With r2SCAN+rVV10, we obtain for Cs3NaNp2Te6 (C2/m) an absolute value of the spin moment μ_S at the Np site (SOC included) of 3.11 μB.
Calculations on SnV₃Br₈ (R-3m, no. 166) with r2SCAN+U+rVV10 yield an absolute value of the spin moment μ_S at the V site (SOC included) of 2.62 μB.
Calculations on HgMo(SO₄)₂ (R-3, no. 148) with r2SCAN+U yield an absolute value of the spin moment μ_S at the Hg site (SOC included) of 0.40 μB and an absolute value of the spin moment μ_S at the Mo site (SOC included) of 1.80 μB.
Calculations on RbMgUBr₆ (P-31c, no. 163) with r2SCAN+U yield an absolute value of the spin moment μ_S at the U site (SOC included) of 2.68 μB and a spin contribution to the total magnetic moment with SOC of 2.90 μB per formula unit.
Calculations on UPuO₅ (C2/c, no. 15) with r2SCAN+U yield an absolute value of the spin moment μ_S at the Pu site (SOC included) of 3.28 μB.
Calculations on Ta₆MnAl (Pm-3, no. 200) with r2SCAN yield an absolute value of the spin moment μ_S at the Ta site (SOC included) of 0.19 μB, an absolute value of the spin moment μ_S at the Mn site (SOC included) of 2.99 μB and a spin contribution to the total magnetic moment with SOC of 0.63 μB per formula unit.
With r2SCAN, we obtain for K2CaNpF8 (I-4m2) an absolute value of the spin moment μ_S at the Np site (SOC included) of 2.53 μB and a spin contribution to the total magnetic moment with SOC of 2.88 μB per formula unit.
Calculations on W₂Fe₃P (P6₃/mmc, no. 194) with r2SCAN yield an absolute value of the spin moment μ_S at the Fe site (SOC included) of 2.49 μB.